Computed values

[r²SCAN+D3(BJ)] rhombohedral Al3GaAs3Sb (R3m, #160): formation enthalpy = -0.45 eV/atom
[PET-MAD-S 1.6 (machine-learned potential)] rhombohedral indium aluminum nitride In4Al3N7 (R3m, #160): formation enthalpy = -0.65 eV/atom